Sr2SnO4 (Cmce), In substituting for Sr, 1 in 8; DFT-PBEsol (remark: doubtful); total spin moment per cell 0.280 μB; highest spin moment of any atom 0.049 μB
Hf-Ni-Cu-Al compound Hf2Ni3CuAl2 (P3m1, No. 156), (11-20) slab, 8.2 Å film; DFT (LDA) (remark: doubtful: it includes the strain energy of another functional's geometry); specific surface energy 2.57 J/m2
yttrium palladium silicide Y2Pd5Si2 (P4/mmm, No. 123); r²SCAN-L; density of electronic states g(E) within roughly 0.4 eV on either side of the Fermi level 0.347 states/eV per atom
BaSrCoWO6 (F-43m), neutral Sr-on-Ba antisite, 40-atom cell, from the pure elements; DFT-PBEsol (remark: not the ground state); formation enthalpy -0.03 eV
potassium zirconium tantalum oxide K2ZrTaO6 (Fm-3m, No. 225), Nb dopant on a Zr site (Nb_Zr), 1 in 4; hybrid DFT (HSE06); density of electronic states g(E) within roughly 0.4 eV on either side of the Fermi level 0.344 states/eV per atom
zirconium gallium nitride Zr10Ga6N (P-31m, No. 162), (11-20) slab, 8.1 Å film; hybrid DFT (HSE06); density of electronic states g(E) within roughly 0.2 eV on either side of the Fermi level 0.754 states/eV per atom
Mg-Zr-Ga compound Mg3Zr2Ga3 (Pmmm, No. 47), neutral Mg vacancy (V_Mg) (site 2 of 3), 32-atom cell; DFT (r2SCAN); average outward displacement of the defect's nearest neighbors -0.062 angstrom; largest displacement magnitude among host-lattice atoms 0.095 angstrom
rubidium mercury bromide RbHgBr3 (C2/m, No. 12), (110) slab, 8.3 Å film; rSCAN; calculated electronic band gap 3.07 eV
La3PtTe2 (I4/mmm), (100) surface, 6.7 Å film; DFT-PBEsol; density of electronic states g(E) within roughly 0.2 eV on either side of the Fermi level 0.861 states/eV per atom
Cu-Al compound Cu5Al2 (R-3m, No. 166), (0001) slab, 14.3 Å film; r²SCAN+rVV10; E_vac − EF 4.98 eV
hafnium germanide Hf3Ge2 (P4/mbm, No. 127), Cd dopant on a Hf site (Cd_Hf) (4-fold site), 1 in 18; DFT (r2SCAN); a-axis length 7.106 angstrom; lattice parameter c 3.711 angstrom; doped-site bond distance d_avg, averaged over the 4 nearest neighbours 2.840 angstrom; per-atom volume change ΔV/V0 -0.066 %
CN4Y5 (R-3m, No. 166), neutral C self-interstitial (C_i), 30-atom cell, from the pure elements; DFT-PBEsol; formation enthalpy -1.34 eV
FeCoSi (Pnma), (010) surface, 3.7 Å film; DFT (r2SCAN) (remark: doubtful: it includes the strain energy of another functional's geometry); specific surface energy 1.74 J/m2
CuAgGa4As2Te4 (C222); DFT (r2SCAN); Ag–neighbour distance averaged over the 4 closest atoms 2.717 angstrom
barium magnesium hydride BaMgH4 (Cmcm, No. 63); hybrid DFT (HSE06); a-axis length 4.164 angstrom; unit cell dimension b 13.66 angstrom; lattice parameter c 5.671 angstrom; crystal density 3.410 g/cm3; average nearest-neighbour interatomic distance 2.048 angstrom; minimum distance between any two atoms 1.873 angstrom
YGaGe (P3m1); DFT-PBEsol; heat of formation -0.71 eV atom⁻¹